First-principles data

1. EtI adsorbed on bare Ru(0001), coverage 0.99 per nm², intact: r2SCAN+rVV10 (remark: at best metastable, as a reacted form is lower in r2SCAN+rVV10) net Bader charge of the adsorbate 0.11 e, adsorbate-induced work-function shift, Δφ -1.12 eV
2. H adatom on Mo(110) precovered with 7.1 CH$_{3}$ per nm², 1.12 nm² cell: rev-vdW-DF2 net Bader charge of the adsorbate -0.44 e, ΔWF on adsorption 0.00 eV, top harmonic vibrational frequency of the adsorbed species 1277 1/cm